Crystal  Space group  Case  Functional  Remark  Result  lab value
RaAg₂SiSe₄  I222, #23  (100) slab, d_slab = 10.3 Å  PBEsol  doubtful: the cells may differ in a second way, such as a distortion that only some of them made, so their differences needn't come from the stated change  surface energy 0.34 J/m2  -
HfGe₄SiN₈  R3m, #160  substitutional O on the N site (next to 1 Si), 1 in every 32 substituted  MACE-MPA-0 (machine-learned potential)  -  substitution energy -2.94 eV  -
CsRb₄F₅  C2/m, #12  -  HSE06  -  computed smallest direct gap 7.529 eV  -
BaCaMg  I4mm, #107  -  AM05  -  density of states within about 0.4 eV of the Fermi level 1.122 states/eV per atom  -
TmAgSe₂  P2₁2₁2₁, #19  (001) slab, d_slab = 6.8 Å  PET-OMat-S (machine-learned potential)  -  surface energy 0.32 J/m2  -
BiGaO₃  P2₁/c, #14  (001) slab, d_slab = 15.1 Å  r2SCAN  -  surface energy 0.47 J/m2  -
1T-SnSe2  P-3m1  Zr substituting for Sn, 1 in 9  rVV10  -  computed gap between filled and empty levels 0.000 eV  -
TaPtCuZn  F4̄3m, #216  -  LDA  doubtful: it includes the strain energy of another functional's geometry  energy of formation -0.29 eV/atom  -
Co2AlGa3  Pn-3m  -  r2SCAN  -  density 6.699 g/cm³; mean distance to the nearest neighbour 2.424 Å; lattice constant a 5.599 Å; mean distance from Al to its 4 nearest neighbours 2.424 Å; mean distance from Ga to its 4 nearest neighbours 2.424 Å  -
Ti₂Ru₆B  Fm3̄m, #225  -  PET-MAD-S 1.6 (machine-learned potential)  -  Poisson's ratio (Hill average) 0.440  -
cinnabar-type HgSe  -  -  HSE06  -  computed widest gap near the Fermi level 1.225 eV; computed gap between filled and empty levels 1.225 eV  HgSe (F-43m): band gap = 0.0 eV (zero-gap material)
YIrZn  P31m, #157  neutral Y-on-Ir antisite defect (next to 3 Y and 6 Zn), 27-atom supercell, elemental reference states  r2SCAN  -  defect formation energy 3.32 eV  -